Crystal	Symmetry	Functional	Result
Hf2ZrFe2Pd2As4	Pm	r²SCAN	electron occupation of the 5d subshell per hafnium atom 3.1; barycentre of the filled part of the Hf 5d band referenced to the Fermi energy -3.18 eV; electron occupation of the 4d subshell per zirconium atom 3.1; barycentre of the filled part of the Zr 4d band referenced to the Fermi energy -2.96 eV; electron occupation of the 3d subshell per iron atom 6.8; barycentre of the filled part of the Fe 3d band referenced to the Fermi energy -2.74 eV
CaNi5Si2	Immm	r²SCAN	electron occupation of the 3d subshell per nickel atom 8.9; barycentre of the filled part of the Ni 3d band referenced to the Fermi energy -2.12 eV; electron occupation of the 3p subshell per silicon atom 3.2; barycentre of the filled part of the Si 3p band referenced to the Fermi energy -4.13 eV
C14H13N5OZn	P-1	r2SCAN+rVV10	electron occupation of the 3d subshell per zinc atom 10; centre of gravity of the occupied Zn 3d states with respect to the top of the valence band -4.79 eV; electron occupation of the 2p subshell per carbon atom 2.8; centre of gravity of the occupied C 2p states with respect to the top of the valence band -5.34 eV; electron occupation of the 2p subshell per oxygen atom 4.9; centre of gravity of the occupied O 2p states with respect to the top of the valence band -3.70 eV
AlRhTiV	F-43m	r²SCAN	electron occupation of the 3d subshell per titanium atom 2.9; centre of gravity of the occupied Ti 3d states with respect to the top of the valence band -2.29 eV; electron occupation of the 3d subshell per vanadium atom 3.9; centre of gravity of the occupied V 3d states with respect to the top of the valence band -1.83 eV; electron occupation of the 4d subshell per rhodium atom 8.3; centre of gravity of the occupied Rh 4d states with respect to the top of the valence band -3.36 eV